Simulation summary

1. α-cristobalite SiO2(101) with 4.9 single silanols per nm², reaction O-WF5* + HCOOH → O-WF4(O2CH)* + HF (co-reactant's ligand exchange; following O-H* + WF6 → O-WF5* + HF; the grafted W is bonded to one O of the surface), 1.63 nm² cell: r2SCAN+rVV10 E_HOMO (slab, vs. vacuum, before reaction) -8.51 eV, E_LUMO of the slab vs. vacuum (before the step) -5.16 eV, μz(TS) − μz(initial surface) per cell with z pointing out of the surface 0.17 e Å